Simulation summary

HSE06 hybrid DFT gives KRbCl2F2 (Cmcm) a formation enthalpy of -1.86 eV per atom. DD-r2SCANH gives BSi2P (I-42d) (at 2 GPa) a calculated energy band gap of 0.96 eV. DFT-LDA predicts that Nb2Mo3Si (Cmmm) has an electronic DOS in a window of about ±0.4 eV centered on the Fermi energy of 0.775 states/eV per atom. DFT (PBEsol) gives Mo2Ru3Ni (P3m1) ([11-20]–[1-100] shear strain: +2.25%) an electronic DOS in a window of about ±0.2 eV centered on the Fermi energy of 1.046 states/eV per atom, a strain energy E_s of 1.959 meV per atom and a shear stress component of 2.138 GPa.